Calculated properties

F interstitial diffusion within the plane of the Σ5 (210)[001] symmetric tilt GB in CsCl-type NiAl | DFT (r2SCAN) (remark: not checked against measurements) | defect segregation energy, E_seg, from the NiAl bulk to the boundary (negative for attraction): -2.04 eV